Task: estimate the LDA result for CsVSe2 (C2/c) (spins alternating (010) planes).
Answer: near-Fermi-level density of states (DOS, window half-width ≈ 0.4 eV) 0.594 states/eV per atom and largest atomic spin magnetic moment 0.528 Bohr magnetons

Task: estimate the PBEsol result for Zr3TaAl2C2 (P-3m1).
Answer: near-Fermi-level density of states (DOS, window half-width ≈ 0.4 eV) 0.412 states/eV per atom

Task: estimate the r²SCAN+rVV10 result for Ge8SiC7 (P3m1) (+0.8% biaxial strain in the (0001) plane).
Answer: near-Fermi-level density of states (DOS, window half-width ≈ 0.4 eV) 0.226 states/eV per atom, strain energy per atom 1.243 meV/atom and mean in-plane stress σ∥ (positive = tensile) 2.110 GPa

Task: estimate the r2SCAN result for FeSb2O6 (P312).
Answer: near-Fermi-level density of states (DOS, window half-width ≈ 0.4 eV) 0.277 states/eV per atom, electron spin polarization in an energy window around EF -80.12 %, largest atomic spin magnetic moment 3.896 Bohr magnetons and ΔE relative to the P-31m ordered structure (67% unlike pairs) -3.585 meV/atom

Task: estimate the r2SCAN result for Al7Co2Cu2 (C2/m).
Answer: near-Fermi-level density of states (DOS, window half-width ≈ 0.4 eV) 0.326 states/eV per atom

Task: estimate the LDA result for Pt2S2SeTe (P1) (Cm order with 54% unlike pairs).
Answer: near-Fermi-level density of states (DOS, window half-width ≈ 0.4 eV) 0.293 states/eV per atom

Q: What does PBEsol give for Sn3O (R32)?
A: The near-Fermi-level density of states (DOS, window half-width ≈ 0.4 eV) is 0.410 states/eV per atom.

Q: What does BEEF-vdW give for Ti5ScN6 (C2/m) (under 4 GPa pressure)?
A: The near-Fermi-level density of states (DOS, window half-width ≈ 0.4 eV) is 0.398 states/eV per atom.

Task: estimate the PBEsol result for Au2InPd7Sn2 (Cm) (at 5 GPa).
Answer: near-Fermi-level density of states (DOS, window half-width ≈ 0.4 eV) 0.416 states/eV per atom

Task: estimate the HSE12s result for Ni16RuCo (C2/m) (lattice fixed to that of CoRuCu16) (remark: doubtful: the run may have ended in a false, metastable or unconverged electronic or spin state).
Answer: near-Fermi-level density of states (DOS, window half-width ≈ 0.4 eV) 0.197 states/eV per atom, electron spin polarization in an energy window around EF 4.22 % and largest atomic spin magnetic moment 2.487 Bohr magnetons

Q: What does SOGGA give for NbCuNi (Pma2)?
A: The near-Fermi-level density of states (DOS, window half-width ≈ 0.4 eV) is 1.303 states/eV per atom.

Task: estimate the MS-PBEl result for Ni7Co2MoW2 (C2/m) (-4.5% (010) biaxial strain).
Answer: near-Fermi-level density of states (DOS, window half-width ≈ 0.4 eV) 0.955 states/eV per atom

Q: What does HISS give for Mg4NiRhPt2Sb4 (I222)?
A: The near-Fermi-level density of states (DOS, window half-width ≈ 0.4 eV) is 0.356 states/eV per atom.

Task: estimate the PBEsol result for Au2Ni6La4SiGe7 (I-42m) (-1% (001) biaxial strain).
Answer: near-Fermi-level density of states (DOS, window half-width ≈ 0.4 eV) 0.555 states/eV per atom, strain energy per atom 1.869 meV/atom and mean in-plane stress σ∥ (positive = tensile) -1.591 GPa

Q: What does HSE06 give for VCr3Cu2S8 (R-3m)?
A: The near-Fermi-level density of states (DOS, window half-width ≈ 0.4 eV) is 0.231 states/eV per atom, the electron spin polarization in an energy window around EF is 51.88 % and the largest atomic spin magnetic moment is 2.955 Bohr magnetons.

Task: estimate the HSE06+D3(BJ) result for WTaS3Se (P3m1).
Answer: near-Fermi-level density of states (DOS, window half-width ≈ 0.4 eV) 0.280 states/eV per atom

Q: What does r2SCAN give for LaOsAl4 (Pmma)?
A: The near-Fermi-level density of states (DOS, window half-width ≈ 0.4 eV) is 0.386 states/eV per atom.

Q: What does HSE06 give for Ge3NbO8 (Cmmm)?
A: The near-Fermi-level density of states (DOS, window half-width ≈ 0.4 eV) is 0.124 states/eV per atom.

Task: estimate the PBEsol result for Fe6Pt5Ni (Immm) (+1% biaxial strain in the (100) plane).
Answer: near-Fermi-level density of states (DOS, window half-width ≈ 0.4 eV) 0.780 states/eV per atom, electron spin polarization in an energy window around EF -28.58 %, largest atomic spin magnetic moment 2.866 Bohr magnetons, strain energy per atom 2.068 meV/atom and mean in-plane stress σ∥ (positive = tensile) 2.464 GPa

Task: estimate the rev-vdW-DF2 result for Sn3Hf3S2Se10 (Cm).
Answer: near-Fermi-level density of states (DOS, window half-width ≈ 0.4 eV) 0.327 states/eV per atom

Task: estimate the r²SCAN+SOC result for HT-PtTiGe (Pnma).
Answer: near-Fermi-level density of states (DOS, window half-width ≈ 0.4 eV) 0.411 states/eV per atom

Q: What does WC give for Zr3Sb (I-4)?
A: The near-Fermi-level density of states (DOS, window half-width ≈ 0.4 eV) is 0.899 states/eV per atom.

Task: estimate the N12 result for CrCs4GeBr12 (R-3m).
Answer: near-Fermi-level density of states (DOS, window half-width ≈ 0.4 eV) 0.850 states/eV per atom, electron spin polarization in an energy window around EF 26.93 % and largest atomic spin magnetic moment 2.258 Bohr magnetons

Task: estimate the HSE06 result for AuAg12Sb3 (Fmm2) (remark: doubtful: the average over energy may be far from the value at the Fermi level itself, and can even change the other way).
Answer: near-Fermi-level density of states (DOS, window half-width ≈ 0.4 eV) 0.206 states/eV per atom